According to scalar-relativistic r2SCAN, an isolated pair of neutral He and Ti atoms (lowest electronic state found, the interaction energy over the bare nuclei's repulsion) (remark: not checked against measurements) has a screening function at r = 0.25 Å of 0.283, a screening function at r = 0.3 Å of 0.230, a screening function at r = 0.35 Å of 0.186 and a screening function at r = 0.4 Å of 0.151.
At the scalar-relativistic r2SCAN level, the B–Ca pair (neutral atoms, isolated) (lowest state found, φ defined by V(r) = (Z_1Z_2e²/4πε_0r)φ(r)) (remark: not checked against measurements) shows a screening function at r = 1.4 Å of 0.00485, a screening function at r = 1.5 Å of 0.00348, a screening function at r = 1.6 Å of 0.00237, a screening function at r = 1.8 Å of 8.33e-05, a screening function at r = 2 Å of -0.00152 and a screening function at r = 2.2 Å of -0.00234.
According to scalar-relativistic r2SCAN, the N–Rb pair (neutral atoms, isolated) (lowest state found, φ defined by V(r) = (Z_1Z_2e²/4πε_0r)φ(r)) (remark: not checked against measurements) has a screening function at r = 0.45 Å of 0.0922, a screening function at r = 0.5 Å of 0.0761, a screening function at r = 0.6 Å of 0.0536, a screening function at r = 0.7 Å of 0.0380, a screening function at r = 0.8 Å of 0.0261 and a screening function at r = 0.9 Å of 0.0175.
At the scalar-relativistic r2SCAN level, the Na–Au pair (neutral atoms, isolated) (lowest state found, φ defined by V(r) = (Z_1Z_2e²/4πε_0r)φ(r)) (remark: not checked against measurements) shows a screening function at r = 0.6 Å of 0.0347, a screening function at r = 0.7 Å of 0.0238, a screening function at r = 0.8 Å of 0.0167, a screening function at r = 0.9 Å of 0.0118, a screening function at r = 1 Å of 0.00844 and a screening function at r = 1.1 Å of 0.00600.
According to scalar-relativistic r2SCAN, an isolated pair of neutral Al and La atoms (lowest electronic state found, the interaction energy over the bare nuclei's repulsion) (remark: not checked against measurements) has a screening function at r = 0.25 Å of 0.181, a screening function at r = 0.3 Å of 0.144, a screening function at r = 0.35 Å of 0.115, a screening function at r = 0.4 Å of 0.0919, a screening function at r = 0.45 Å of 0.0745 and a screening function at r = 0.5 Å of 0.0617.
At the scalar-relativistic r2SCAN level, the Cr–As pair (neutral atoms, isolated) (lowest state found, φ defined by V(r) = (Z_1Z_2e²/4πε_0r)φ(r)) (remark: not checked against measurements) shows a screening function at r = 0.6 Å of 0.0375, a screening function at r = 0.7 Å of 0.0263, a screening function at r = 0.8 Å of 0.0188, a screening function at r = 0.9 Å of 0.0132, a screening function at r = 1 Å of 0.00926 and a screening function at r = 1.1 Å of 0.00644.
At the scalar-relativistic r2SCAN level, an isolated pair of neutral Cu and Ga atoms (lowest electronic state found, the interaction energy over the bare nuclei's repulsion) (remark: not checked against measurements) shows a screening function at r = 0.25 Å of 0.179, a screening function at r = 0.3 Å of 0.141, a screening function at r = 0.35 Å of 0.111, a screening function at r = 0.4 Å of 0.0853, a screening function at r = 0.45 Å of 0.0667 and a screening function at r = 0.5 Å of 0.0533.
According to scalar-relativistic r2SCAN, the Br–La pair (neutral atoms, isolated) (lowest state found, φ defined by V(r) = (Z_1Z_2e²/4πε_0r)φ(r)) (remark: not checked against measurements; r2SCAN's free La atom has a configuration that isn't the lowest in CCSD(T)) has a screening function at r = 1.1 Å of 0.00622, a screening function at r = 1.2 Å of 0.00466, a screening function at r = 1.3 Å of 0.00347, a screening function at r = 1.4 Å of 0.00253, a screening function at r = 1.5 Å of 0.00182 and a screening function at r = 1.6 Å of 0.00127.
According to scalar-relativistic r2SCAN, the Xe–Hg pair (neutral atoms, isolated) (lowest state found, φ defined by V(r) = (Z_1Z_2e²/4πε_0r)φ(r)) (remark: not checked against measurements) has a screening function at r = 0.9 Å of 0.00846, a screening function at r = 1 Å of 0.00598, a screening function at r = 1.1 Å of 0.00423, a screening function at r = 1.2 Å of 0.00301, a screening function at r = 1.3 Å of 0.00217 and a screening function at r = 1.4 Å of 0.00158.
According to scalar-relativistic r2SCAN, an isolated pair of neutral Zn and Pt atoms (lowest electronic state found, the interaction energy over the bare nuclei's repulsion) (remark: not checked against measurements; lacks spin-orbit coupling, which matters here) has a screening function at r = 1.6 Å of 0.000414, a screening function at r = 1.8 Å of 8.7e-05, a screening function at r = 2 Å of -5.52e-05 and a screening function at r = 2.2 Å of -0.000104.
At the scalar-relativistic r2SCAN level, the Ar–Rb pair (neutral atoms, isolated) (lowest state found, φ defined by V(r) = (Z_1Z_2e²/4πε_0r)φ(r)) (remark: not checked against measurements) shows a screening function at r = 0.5 Å of 0.0661, a screening function at r = 0.6 Å of 0.0455, a screening function at r = 0.7 Å of 0.0335, a screening function at r = 0.8 Å of 0.0254, a screening function at r = 0.9 Å of 0.0194 and a screening function at r = 1 Å of 0.0146.
At the scalar-relativistic r2SCAN level, the Cr–Cu pair (neutral atoms, isolated) (lowest state found, φ defined by V(r) = (Z_1Z_2e²/4πε_0r)φ(r)) (remark: not checked against measurements) shows a screening function at r = 2 Å of -0.000184 and a screening function at r = 2.2 Å of -0.000316.
At the scalar-relativistic r2SCAN level, an isolated pair of neutral B and Te atoms (lowest electronic state found, the interaction energy over the bare nuclei's repulsion) (remark: not checked against measurements) shows a screening function at r = 0.45 Å of 0.0930, a screening function at r = 0.5 Å of 0.0778, a screening function at r = 0.6 Å of 0.0540, a screening function at r = 0.7 Å of 0.0377, a screening function at r = 0.8 Å of 0.0268 and a screening function at r = 0.9 Å of 0.0194.
According to scalar-relativistic r2SCAN, the Be–W pair (neutral atoms, isolated) (lowest state found, φ defined by V(r) = (Z_1Z_2e²/4πε_0r)φ(r)) (remark: not checked against measurements) has a screening function at r = 0.45 Å of 0.0685, a screening function at r = 0.5 Å of 0.0555 and a screening function at r = 0.6 Å of 0.0376.
At the scalar-relativistic r2SCAN level, the Ga–Ge pair (neutral atoms, isolated) (lowest state found, φ defined by V(r) = (Z_1Z_2e²/4πε_0r)φ(r)) (remark: not checked against measurements) shows a screening function at r = 0.6 Å of 0.0364, a screening function at r = 0.7 Å of 0.0248, a screening function at r = 0.8 Å of 0.0166, a screening function at r = 0.9 Å of 0.0108, a screening function at r = 1 Å of 0.00715 and a screening function at r = 1.1 Å of 0.00483.
According to scalar-relativistic r2SCAN, the Zr–Pb pair (neutral atoms, isolated) (lowest state found, φ defined by V(r) = (Z_1Z_2e²/4πε_0r)φ(r)) (remark: not checked against measurements; r2SCAN's free Zr atom has a configuration that isn't the lowest in CCSD(T); lacks spin-orbit coupling, which matters here) has a screening function at r = 1.8 Å of 0.000425, a screening function at r = 2 Å of 0.000170, a screening function at r = 2.2 Å of 2.39e-05, a screening function at r = 2.4 Å of -5.4e-05 and a screening function at r = 2.6 Å of -0.000101.
At the scalar-relativistic r2SCAN level, the Sc–Au pair (neutral atoms, isolated) (lowest state found, φ defined by V(r) = (Z_1Z_2e²/4πε_0r)φ(r)) (remark: not checked against measurements) shows a screening function at r = 0.7 Å of 0.0207, a screening function at r = 0.8 Å of 0.0138, a screening function at r = 0.9 Å of 0.00939, a screening function at r = 1 Å of 0.00646, a screening function at r = 1.1 Å of 0.00447 and a screening function at r = 1.2 Å of 0.00308.
At the scalar-relativistic r2SCAN level, the Mg–Bi pair (neutral atoms, isolated) (lowest state found, φ defined by V(r) = (Z_1Z_2e²/4πε_0r)φ(r)) (remark: not checked against measurements) shows a screening function at r = 0.6 Å of 0.0356, a screening function at r = 0.7 Å of 0.0251, a screening function at r = 0.8 Å of 0.0182 and a screening function at r = 0.9 Å of 0.0130.
According to scalar-relativistic r2SCAN, the Ba–Ta pair (neutral atoms, isolated) (lowest state found, φ defined by V(r) = (Z_1Z_2e²/4πε_0r)φ(r)) (remark: not checked against measurements; lacks spin-orbit coupling, which matters here) has a screening function at r = 2 Å of 0.000103, a screening function at r = 2.2 Å of 1.73e-06, a screening function at r = 2.4 Å of -4.84e-05 and a screening function at r = 2.6 Å of -7.51e-05.
At the scalar-relativistic r2SCAN level, an isolated pair of neutral Rb and Zr atoms (lowest electronic state found, the interaction energy over the bare nuclei's repulsion) (remark: not checked against measurements; r2SCAN's free Zr atom has a configuration that isn't the lowest in CCSD(T)) shows a screening function at r = 1.8 Å of 0.000824, a screening function at r = 2 Å of 0.000418, a screening function at r = 2.2 Å of 0.000204, a screening function at r = 2.4 Å of 9.22e-05, a screening function at r = 2.6 Å of 2.62e-05 and a screening function at r = 2.8 Å of -1.97e-05.
At the scalar-relativistic r2SCAN level, the Cr–Bi pair (neutral atoms, isolated) (lowest state found, φ defined by V(r) = (Z_1Z_2e²/4πε_0r)φ(r)) (remark: not checked against measurements) shows a screening function at r = 0.7 Å of 0.0195, a screening function at r = 0.8 Å of 0.0134, a screening function at r = 0.9 Å of 0.00957 and a screening function at r = 1 Å of 0.00698.
According to scalar-relativistic r2SCAN, the Mg–Sc pair (neutral atoms, isolated) (lowest state found, φ defined by V(r) = (Z_1Z_2e²/4πε_0r)φ(r)) (remark: not checked against measurements) has a screening function at r = 0.15 Å of 0.373, a screening function at r = 0.2 Å of 0.286, a screening function at r = 0.25 Å of 0.224, a screening function at r = 0.3 Å of 0.182, a screening function at r = 0.35 Å of 0.152 and a screening function at r = 0.4 Å of 0.125.
According to scalar-relativistic r2SCAN, the I–Hg pair (neutral atoms, isolated) (lowest state found, φ defined by V(r) = (Z_1Z_2e²/4πε_0r)φ(r)) (remark: not checked against measurements) has a screening function at r = 0.9 Å of 0.00842, a screening function at r = 1 Å of 0.00594, a screening function at r = 1.1 Å of 0.00417, a screening function at r = 1.2 Å of 0.00294, a screening function at r = 1.3 Å of 0.00207 and a screening function at r = 1.4 Å of 0.00146.
At the scalar-relativistic r2SCAN level, the Lu–Ir pair (neutral atoms, isolated) (lowest state found, φ defined by V(r) = (Z_1Z_2e²/4πε_0r)φ(r)) (remark: not checked against measurements) shows a screening function at r = 0.45 Å of 0.0414, a screening function at r = 0.5 Å of 0.0323, a screening function at r = 0.6 Å of 0.0196, a screening function at r = 0.7 Å of 0.0123, a screening function at r = 0.8 Å of 0.00795 and a screening function at r = 0.9 Å of 0.00516.
At the scalar-relativistic r2SCAN level, the Na–Rh pair (neutral atoms, isolated) (lowest state found, φ defined by V(r) = (Z_1Z_2e²/4πε_0r)φ(r)) (remark: not checked against measurements) shows a screening function at r = 0.2 Å of 0.257, a screening function at r = 0.25 Å of 0.198, a screening function at r = 0.3 Å of 0.155, a screening function at r = 0.35 Å of 0.124, a screening function at r = 0.4 Å of 0.102 and a screening function at r = 0.45 Å of 0.0838.
According to scalar-relativistic r2SCAN, the Cl–Br pair (neutral atoms, isolated) (lowest state found, φ defined by V(r) = (Z_1Z_2e²/4πε_0r)φ(r)) (remark: not checked against measurements) has a screening function at r = 0.2 Å of 0.257, a screening function at r = 0.25 Å of 0.197, a screening function at r = 0.3 Å of 0.153, a screening function at r = 0.35 Å of 0.123, a screening function at r = 0.4 Å of 0.101 and a screening function at r = 0.45 Å of 0.0838.
According to scalar-relativistic r2SCAN, the Cd–Cs pair (neutral atoms, isolated) (lowest state found, φ defined by V(r) = (Z_1Z_2e²/4πε_0r)φ(r)) (remark: not checked against measurements) has a screening function at r = 0.35 Å of 0.0879, a screening function at r = 0.4 Å of 0.0702, a screening function at r = 0.45 Å of 0.0572, a screening function at r = 0.5 Å of 0.0470, a screening function at r = 0.6 Å of 0.0317 and a screening function at r = 0.7 Å of 0.0217.
At the scalar-relativistic r2SCAN level, the Al–K pair (neutral atoms, isolated) (lowest state found, φ defined by V(r) = (Z_1Z_2e²/4πε_0r)φ(r)) (remark: not checked against measurements) shows a screening function at r = 0.9 Å of 0.0286, a screening function at r = 1 Å of 0.0223, a screening function at r = 1.1 Å of 0.0168, a screening function at r = 1.2 Å of 0.0124, a screening function at r = 1.3 Å of 0.00913 and a screening function at r = 1.4 Å of 0.00678.
According to scalar-relativistic r2SCAN, the C–Mo pair (neutral atoms, isolated) (lowest state found, φ defined by V(r) = (Z_1Z_2e²/4πε_0r)φ(r)) (remark: not checked against measurements) has a screening function at r = 0.9 Å of 0.0145, a screening function at r = 1 Å of 0.00864, a screening function at r = 1.1 Å of 0.00470, a screening function at r = 1.2 Å of 0.00207, a screening function at r = 1.3 Å of 0.000308 and a screening function at r = 1.4 Å of -0.000850.
According to scalar-relativistic r2SCAN, the Ca–Ag pair (neutral atoms, isolated) (lowest state found, φ defined by V(r) = (Z_1Z_2e²/4πε_0r)φ(r)) (remark: not checked against measurements) has a screening function at r = 1.2 Å of 0.00473, a screening function at r = 1.3 Å of 0.00336, a screening function at r = 1.4 Å of 0.00237, a screening function at r = 1.5 Å of 0.00167, a screening function at r = 1.6 Å of 0.00114 and a screening function at r = 1.8 Å of 0.000493.
According to scalar-relativistic r2SCAN, the Ti–Xe pair (neutral atoms, isolated) (lowest state found, φ defined by V(r) = (Z_1Z_2e²/4πε_0r)φ(r)) (remark: not checked against measurements; r2SCAN's free Ti atom has a configuration that isn't the lowest in CCSD(T)) has a screening function at r = 1.6 Å of 0.00196, a screening function at r = 1.8 Å of 0.00109, a screening function at r = 2 Å of 0.000578, a screening function at r = 2.2 Å of 0.000292, a screening function at r = 2.4 Å of 0.000138 and a screening function at r = 2.6 Å of 5.84e-05.
According to scalar-relativistic r2SCAN, the Rh–Re pair (neutral atoms, isolated) (lowest state found, φ defined by V(r) = (Z_1Z_2e²/4πε_0r)φ(r)) (remark: not checked against measurements; lacks spin-orbit coupling, which matters here) has a screening function at r = 1.1 Å of 0.00317, a screening function at r = 1.2 Å of 0.00207, a screening function at r = 1.3 Å of 0.00131, a screening function at r = 1.4 Å of 0.000799, a screening function at r = 1.5 Å of 0.000458 and a screening function at r = 1.6 Å of 0.000234.